First-principles data

Compound	Space group	Functional	Remark	Result
RbAcF4	#123	r²SCAN	-	formation enthalpy -4.0 eV/atom
SrEu2SbBr3	#123	r2SCAN+rVV10	-	mean Bader atomic volume of strontium 20.1 Å^3; mean Bader atomic volume of europium 22.5 Å^3; mean Bader atomic volume of antimony 51.3 Å^3; mean Bader atomic volume of bromine 43.3 Å^3
K2PmPuTe4	#10	r2SCAN+rVV10	-	hole effective mass along the b axis 0.31 m₀; hole mass along the a-axis 0.74 m₀; effective hole mass along the ab-plane normal 3.2 m₀
ordered Mg0.75Zn0.25Ga	#12	r²SCAN	-	lightness in the CIE L*a*b* color space 90; CIELAB red-green coordinate a* -1; b* value -2; CIE 1976 a,b chroma 2
CeBr2	R3m	r2SCAN+rVV10	-	VB effective density of states at 300 K 1.6e+20 per cm³; valence-band separation E_v1 − E_v2 within the VBM spin channel 0.47 eV
RbKMnCl6	#149	r2SCAN+U+rVV10	-	mean Bader atomic volume of rubidium 29.2 Å^3; mean Bader atomic volume of potassium 21.1 Å^3; mean Bader atomic volume of manganese 8.4 Å^3; mean Bader atomic volume of chlorine 33.1 Å^3
C26H28CdN4O8	#2	r2SCAN+rVV10	-	shortest N–Cd bond length 2.28 Å
Sc5Ru6Sb	Immm	r²SCAN	-	shortest Sc–Ru bond length 2.72 Å; shortest Ru–Sb bond length 2.74 Å
BaMgZn2In2	P-3m1	r²SCAN	-	per-atom electron population of the occupied In(5p) states 3.3; band center ε_5p − E_F of occupied In states -2.26 eV
BaGaCr2O8	#147	r2SCAN+U	-	net magnetic moment μ 0.1 μB/atom
Rh2VTe6	#12	r2SCAN+rVV10	-	per-atom electron population of the occupied Rh(4d) states 8.3; band center ε_4d − E_F of occupied Rh states -2.91 eV; per-atom electron population of the occupied V(3d) states 3.9; band center ε_3d − E_F of occupied V states -1.79 eV; per-atom electron population of the occupied Te(5s) states 1.9; band center ε_5s − E_F of occupied Te states -11.45 eV
Ti3Cu4Zn	P4/mmm	r²SCAN	metallic, and in good metals electrons carry most of the heat	B/G ratio 2.79; longitudinal sound velocity v_L 5.42 km/s; transverse wave speed c_T 2.67 km/s; mean acoustic wave velocity 2.99 km/s; T_D 372 K; lower limit of lattice thermal conductivity 1.0 W/m·K
SrV2(P2O7)2	#2	r2SCAN+U	-	μ_0M_s 0.18 T
K3Tl3VBr8	#166	r2SCAN+U+rVV10 shifted to the HSE06 gap	-	n_⊥c (λ = 589 nm) 1.84; refractive index along the c axis at 589 nm 1.90
Sn6SbAs2Te3	#12	r2SCAN+rVV10	-	absorption cross section per particle volume (C_abs/V) for a small sphere immersed in water, 400 to 700 nm 7.9 μm²/μm³; absorption cross section per particle volume (C_abs/V) for a small sphere immersed in water, 700 to 1350 nm 3.2 μm²/μm³
CoP4O12	#2	r2SCAN+U	-	mean Bader atomic volume of cobalt 7.4 Å^3; mean Bader atomic volume of phosphorus 2.9 Å^3; mean Bader atomic volume of oxygen 15.7 Å^3
Na4LiV3O8	#12	r2SCAN+U shifted to the HSE06 gap	-	long-wavelength index of refraction 2.10; ε_inf 4.41; RI at 589 nm 2.37; zero-frequency electronic birefringence Δn(0) 0.339; birefringence value (Δn) at λ = 589 nm 0.781; direct-transition absorption onset at α = 1 × 10⁴ cm⁻¹ 2.20 eV
Rb3AgSe2	#167	r2SCAN + SOC	-	valence-band spin splitting Δ_v 0.00 meV; VB spin-splitting coefficient α 0.00 eV Å; spin splitting of the conduction band 0.00 meV; linear spin-splitting coefficient of the conduction band 0.00 eV Å
Cu5V2O10	P21/c	r²SCAN	-	average Cu Bader charge 1.22 e; average V Bader charge 2.26 e; average O Bader charge -1.06 e
BaTl2Sb	P4mm	r2SCAN+rVV10	-	EFG tensor eigenvalue V_zz for Ba 3.72 ×10²¹ V/m²; asymmetry parameter of the electric field gradient at Ba 0.00; magnitude of the Ba quadrupole coupling constant 21.2 MHz; highest-frequency Ba NQR line 10.6 MHz; EFG tensor eigenvalue V_zz for Tl 10.3 ×10²¹ V/m²; asymmetry parameter of the electric field gradient at Tl 0.35
W2OF8	#1	r2SCAN+U+rVV10	-	hole band mass in a direction inclined at 5° to [001] 2.9 m₀; m_h* (10° from b) 13 m₀
LaScW2C3	#8	r²SCAN	-	average La Bader charge 1.44 e; average Sc Bader charge 1.69 e; average W Bader charge 1.06 e; average C Bader charge -1.75 e
La3NiRu	Pmmn	r²SCAN	-	d(log moment)/d(log volume) 1.75; bulk modulus (K) 41.6 GPa
K2LiVCl6	#225	r2SCAN+U	-	highest-frequency Cl NQR line 9.71 MHz
BaMgGe	#129	r²SCAN	-	λ at the reflectance dip 440 nm; reflectance at the local minimum of the reflection spectrum 46 %
PdPtAgIn	#216	r²SCAN	-	imaginary part of the interband dielectric function at 0.5 eV 62; imaginary part of the interband dielectric function at 0.75 eV 16; imaginary part of the interband dielectric function at 1 eV 6.9; imaginary part of the interband dielectric function at 1.25 eV 5.6; imaginary part of the interband dielectric function at 1.5 eV 8.4; imaginary part of the interband dielectric function at 2 eV 10
ordered LaGe0.5Si1.5	#44	r²SCAN	-	lightness in the CIE L*a*b* color space 78; CIELAB red-green coordinate a* 1; b* value 6; CIE 1976 a,b chroma 6
RbNi2F6	#227	r2SCAN+U	-	local magnetic moment on Ni 1.44 μB
Ca3InGa	#63	r²SCAN	-	imaginary part of the interband dielectric function at 3 eV 6.1; imaginary part of the interband dielectric function at 5 eV 4.4
ordered Hf0.875Zr0.125O2	#2	r²SCAN	-	EFG tensor eigenvalue V_zz for Zr 5.54 ×10²¹ V/m²; asymmetry parameter of the electric field gradient at Zr 0.06; magnitude of the Zr quadrupole coupling constant 23.6 MHz; highest-frequency Zr NQR line 7.06 MHz
Y3Co2Al5	#127	r²SCAN	-	net magnetic moment μ 0.0 μB/atom
Sc2MgRh4Ga	#123	r²SCAN	-	unscreened intraband plasma energy 4.42 eV; lowest-energy plasmon 12.96 eV; negative of the ratio of the real to the imaginary part of the permittivity at 633 nm 0.41; absorptance averaged over the solar spectrum in the opaque limit 42 %; luminous transmittance T_lum for a 10 nm thin film 36 %; width of the hyperbolic frequency range 0.00 eV